Simulation summary

Task: estimate the r2SCAN meta-GGA result for B₅Ni₆₅Ta₃₀ metallic glass (remark: a learned potential made the glass; some cells are partly ordered; not converged).
Answer: S(300 K) 3.1 μV/K

Q: What does r2SCAN meta-GGA give for B₂₄W₇₆ metallic glass (remark: a learned potential made the glass; not converged)?
A: The S(300 K) is -3.1 μV/K.

Task: estimate the r2SCAN meta-GGA result for a-N₃₇Zr₆₃ (remark: a learned potential made the glass; some cells are partly ordered; not converged).
Answer: S(300 K) 0.3 μV/K

Task: estimate the r2SCAN meta-GGA result for amorphous Ti58Ca24Si12W6 (remark: a learned potential made the glass; the alloy has partly unmixed; not converged).
Answer: S(300 K) -0.1 μV/K

Q: What does r2SCAN meta-GGA give for Ir₃₇W₆₃ metallic glass (remark: a learned potential made the glass; some cells are partly ordered; not converged)?
A: The S(300 K) is -1.7 μV/K.

Task: estimate the r2SCAN meta-GGA result for Mo₀.₅Ni₀.₅ metallic glass (remark: a learned potential made the glass; some cells are partly ordered; not converged).
Answer: S(300 K) 2.5 μV/K

Task: estimate the r2SCAN meta-GGA result for Ca₃₆Mg₄₅Zr₁₉ metallic glass (remark: a learned potential made the glass; the alloy has partly unmixed; not converged).
Answer: S(300 K) 2.9 μV/K

Task: estimate the r2SCAN meta-GGA result for Hf₃₁Ni₄₅P₂₄ metallic glass (remark: a learned potential made the glass; not converged).
Answer: S(300 K) 2.5 μV/K

Task: estimate the r2SCAN meta-GGA result for Cu₃₉P₅W₅₆ metallic glass (remark: a learned potential made the glass; some cells are partly ordered; not converged).
Answer: S(300 K) -0.3 μV/K

Task: estimate the r2SCAN meta-GGA result for Mg₀.₇Ga₀.₂Zn₀.₁ metallic glass (remark: a learned potential made the glass; not converged).
Answer: S(300 K) 1.0 μV/K

Q: What does r2SCAN meta-GGA give for B₃₆W₅₁Zr₁₃ metallic glass (remark: a learned potential made the glass; not converged)?
A: The S(300 K) is 2.3 μV/K.

Task: estimate the r2SCAN meta-GGA result for Al₁₈W₂₈Zr₅₄ metallic glass (remark: a learned potential made the glass; not converged).
Answer: S(300 K) 2.1 μV/K

Task: estimate the r2SCAN meta-GGA result for amorphous W80La20 (remark: a learned potential made the glass; the alloy has partly unmixed; not converged).
Answer: S(300 K) 0.6 μV/K

Task: estimate the r2SCAN meta-GGA result for Al₁₀Ni₅₅Si₁₅Ta₂₀ metallic glass (remark: a learned potential made the glass; not converged).
Answer: S(300 K) 1.4 μV/K

Q: What does r2SCAN meta-GGA give for a-B₂₆N₆Nb₆Ta₆₂ (remark: a learned potential made the glass; not converged)?
A: The S(300 K) is 0.9 μV/K.

Q: What does r2SCAN meta-GGA give for Si₂₆Ti₁₂Zr₆₂ metallic glass (remark: a learned potential made the glass; not converged)?
A: The S(300 K) is 0.8 μV/K.